First-principles data

PBE gives ordered W0.5Mo0.5Al5 (P312) (at 16 gigapascals) a relative volume change of -9.913 %. PBE predicts that tetragonal Tl-2201 (+0.75% (100) biaxial strain) has a c-axis lattice parameter of 24.03 Å, a volumetric mass density of 7.615 g/cm³, a mean nearest-neighbor separation of 2.145 Å, a shortest Cu–X distance (X in the first shell) of 1.944 Å and a longest Cu–neighbour distance in the first coordination sphere of 1.968 Å. In the lab, unstrained Tl2Ba2CuO6 (I4/mmm) shows a = 3.866, c = 23.239 Å (O6+delta) and a density of 8.06 g/cm³. SevenNet-0 (machine-learned potential) predicts that LaThW2B8 (Amm2) (+0.75% biaxial strain in the (001) plane) has an E(ε) − E(0) of 1.048 meV atom⁻¹ and a mean in-plane normal stress in the tension-positive convention of 1.916 GPa. PBE gives ScAlSi2O7 (C2) a mean distance between the aluminum site and the 6 closest atoms of 1.948 Å.